DFT results

r2SCAN+rVV10 gives N_S (site 4 of 4) in trigonal ZrMoS4 (P-3m1) (1 out of 32) a density of states within about 0.4 eV of the Fermi level of 0.213 states/eV per atom.
DFT-LDA predicts that Vac_In^{0} in monoclinic Mg5ZnIn2 (C2/m) (32 atoms per supercell, pure elements as reference) (remark: doubtful: it includes the strain energy of another functional's geometry) has a defect formation energy of 1.1 eV.
WC gives Zn substituting for Al (site 1 of 3) in GaAlPSb (Pm) (1 in 12) (remark: doubtful: it includes the strain energy of another functional's geometry) a substitution energy of 0.8 eV.
HSE06 hybrid DFT predicts that Y_Sr in tetragonal SrLa4 (I4/mmm) (1 out of 5) has a density of states within about 0.4 eV of the Fermi level of 1.256 states/eV per atom.
r2SCAN+SOC predicts that Ga_Sb^{0} in tetragonal Ga4N2AsSb (P-4m2) (32 atoms per supercell) (remark: doubtful) has a density of states within about 0.4 eV of the Fermi level of 0.177 states/eV per atom.
HSE06 hybrid DFT predicts that tetragonal SrCa2Zn2 (I4/mmm) has a density of states within about 0.2 eV of the Fermi level of 0.754 states/eV per atom.
MS1 predicts that Bi substituting for Ca (site 3 of 3) in Ca3Gd4O9 (R3) (1 in 6) (remark: doubtful) has a largest spin moment on one atom of 6.833 μB.
r2SCAN meta-GGA predicts that Cu substituting for Si in Co2HfSi2 (I4/mmm) (1 in 10) has a substitution energy of 2.2 eV.
r2SCAN meta-GGA predicts that a neutral Ni vacancy (site 2 of 2) in PtNi6Sn (P-6m2) (24-atom cell) has a mean outward shift of the defect site's first shell of neighbours of -0.015 Å and a largest shift of a host atom of 0.168 Å.
DFT-LDA gives a two-dimensional (2D) nanosheet of triclinic ScSe2 (P-1) (1-layer-thick film) a mean electron mass of 0.82 electron masses.
PET-OMAD-S (machine-learned potential) gives tetragonal CaIr2Zn4 (I4/mmm) a bulk modulus of 140 GPa.
DFT (PBEsol) gives As_Sb in monoclinic BaMg2Sb2 (C2/c) (1 out of 16) a lattice constant a of 11.37 Å, a lattice constant b of 8.353 Å, a lattice constant c of 8.054 Å, a mean distance from the doped site to its 4 nearest neighbours of 2.658 Å and a change in volume per atom of -0.913 %.
HSE06 hybrid DFT gives Au8Ge (I4/mmm) (remark: doubtful: it includes the strain energy of another functional's geometry) an energy of formation of 0.1 eV per atom.
PBEsol+DMFT predicts that Va_Ca^{0} in orthorhombic Ca2VO3 (Immm) (36 atoms per supercell) has a largest lasting moment of a d shell in the paramagnet of 2.941 μB and a largest instantaneous moment of a d shell of 3.011 μB.
PBEsol+DMFT predicts that the (10-10) surface of trigonal Fe3Co2Pt (P-3m1) (3.5 Å thick layer) has a largest lasting moment of a d shell in the paramagnet of 2.834 μB and a largest instantaneous moment of a d shell of 2.957 μB.
AM05 gives Vac_O^{0} (next to 2 Sb and 1 Sc) in monoclinic ScSbO4 (P21/c) (24 atoms per supercell) a theoretical widest gap near the Fermi level of 1.578 eV and a theoretical gap between filled and empty levels of 1.578 eV.